Simulation summary

Task: estimate the DFT (PBEsol) result for costibite CoSbS in Pmn2₁, orthorhombic (under an applied pressure of 5 GPa) (remark: doubtful).
Answer: density of states within about 0.2 eV of the Fermi energy 0.162 states/eV per atom

Task: estimate the DFT (PBE) result for orthorhombic HfTi₃CN in Amm2, orthorhombic.
Answer: density of states within about 0.2 eV of the Fermi energy 0.577 states/eV per atom

Q: What does DFT (PBE) give for hexagonal Ti₃Co₃Ge₂Si in P6̄, hexagonal?
A: The density of states within about 0.2 eV of the Fermi energy is 0.767 states/eV per atom.

Q: What does AM05 give for monoclinic niobium tungsten silicide NbWSi₄ in C2/m, monoclinic ((001) in-plane biaxial strain of -2%)?
A: The density of states within about 0.2 eV of the Fermi energy is 0.267 states/eV per atom.

Task: estimate the PBEsol+U result for tetragonal lanthanum ruthenium germanide LaRu₂Ge₂ in I4/mmm, tetragonal.
Answer: density of states within about 0.2 eV of the Fermi energy 0.464 states/eV per atom

Task: estimate the GFN1-xTB (tight binding) result for trigonal NbWS₃Se in P3m1, trigonal.
Answer: density of states within about 0.2 eV of the Fermi energy 0.744 states/eV per atom, VRH shear modulus G 19.49 GPa, E_VRH 52.19 GPa, elastic stiffness constant C11 134.6 GPa, elastic stiffness constant C12 40.63 GPa and elastic stiffness constant C13 14.76 GPa

Task: estimate the DFT (PBEsol) result for hexagonal intermetallic ErZn₅ in P6/mmm, hexagonal (remark: doubtful).
Answer: density of states within about 0.2 eV of the Fermi energy 2.959 states/eV per atom

Task: estimate the DFT (PBE) result for tetragonal intermetallic Ir₂Pd in I4/mmm, tetragonal (under uniaxial strain of -3% in the [001] direction).
Answer: density of states within about 0.2 eV of the Fermi energy 1.263 states/eV per atom, total energy per atom referenced to zero strain 10.27 meV/atom and uniaxial stress σ (positive in tension) -7.762 GPa

Q: What does DFT-LDA give for IrCo3 in Cmmm (+3% biaxial strain in the (001) plane)?
A: The density of states within about 0.2 eV of the Fermi energy is 1.456 states/eV per atom, the average electron speed at the Fermi level is 2.857 10⁵ m/s, the DOS spin polarization near EF is -32.99 % and the maximum site-projected spin moment is 1.736 μB.

Task: estimate the RPBE result for hexagonal intermetallic LiY₆Ag in P6̄m2, hexagonal.
Answer: density of states within about 0.2 eV of the Fermi energy 1.619 states/eV per atom

Q: What does r2SCAN meta-GGA give for monoclinic tantalum vanadium hydride TaVH in Cm, monoclinic?
A: The density of states within about 0.2 eV of the Fermi energy is 0.594 states/eV per atom and the average electron speed at the Fermi level is 4.621 10⁵ m/s.

Task: estimate the DFT (PBEsol) result for monoclinic intermetallic W₇Co in C2/m, monoclinic (remark: not the ground state).
Answer: density of states within about 0.2 eV of the Fermi energy 0.705 states/eV per atom, DOS spin polarization near EF -15.91 % and maximum site-projected spin moment 1.426 μB